DFT results

When Li3GdAs2 [No. 164] is calculated with r2SCAN, the net spin moment is 0.00 μB per atom.

We ran r2SCAN on BaBiO(AsO4) [No. 2] and found that its m_h* at 14° from [01−1] is 1.5 m_0, its m_h* at 2° from [011] is 2.1 m_0 and its hole effective mass at 14° from the normal to the bc plane is 8.2 m_0.

When ScCu2AgGa2 [No. 164] is calculated with r2SCAN, the Fermi-level DOS projected onto Sc 3d orbitals (per eV per Sc atom) is 1.07, the Fermi-level DOS projected onto Cu 3d orbitals (per eV per Cu atom) is 0.14, the Fermi-level DOS projected onto Ag 4d orbitals (per eV per Ag atom) is 0.087, the Fermi-level DOS projected onto Ga 4s orbitals (per eV per Ga atom) is 0.034 and the Fermi-level DOS projected onto Ga 4p orbitals (per eV per Ga atom) is 0.46.

We ran r2SCAN+U on BaSrNi4V4O16 [No. 120] and found that its NN V–O separation is 1.70 Å, its NN Ni–O separation is 2.01 Å, its NN Sr–O separation is 2.68 Å and its NN Ba–O separation is 2.76 Å.

When Sc4Co3In [No. 123] is calculated with r2SCAN, the Bader volume averaged over Sc sites is 11.4 Å^3, the Bader volume averaged over Co sites is 21.4 Å^3 and the Bader volume averaged over In sites is 28.9 Å^3.

When Po [Pm-3m] is calculated with r2SCAN+rVV10 (remark: metallic, and in good metals electrons carry most of the heat), the B/G is 5.88, the longitudinal acoustic velocity is 2.61 km/s, the transverse sound velocity is 0.97 km/s, the average sound speed v_avg is 1.10 km/s, the Debye temperature θ_D is 99 K and the κ_ph,min is 0.23 W/m·K.

When Ag2SbSe2S [No. 36] is calculated with r2SCAN+rVV10, the real part of the dielectric function at 633 nm is 6.6 and the optical dielectric constant (imaginary part, 633 nm) is 1.4.

We ran r2SCAN on U2Os3Si5 [C2/c] and found that its NN Os–Si separation is 2.36 Å and its NN U–Si separation is 2.95 Å.

We ran r2SCAN+rVV10 on Sn2Bi [No. 69] and found that its D(E_F) is 0.48 per eV per atom.

We ran r2SCAN on ScFe2Al10 [Cmcm] and found that its electric field gradient (EFG) V_zz at scandium nuclei is 0.86 ×10²¹ V/m², its η_Q(Sc) is 0.67, its abs(C_Q) for Sc is 4.56 MHz, its highest ν_NQR(Sc) is 0.931 MHz, its electric field gradient (EFG) V_zz at iron nuclei is -0.83 ×10²¹ V/m² and its η_Q(Fe) is 0.57.

We ran r2SCAN on Sc2VO4(AsO4) [No. 119] and found that its abs(C_Q) for As is 22.4 MHz and its highest ν_NQR(As) is 11.2 MHz.

We ran r2SCAN on Sr2PdGa3 [P-6m2] and found that its formation enthalpy is -0.63 eV atom⁻¹.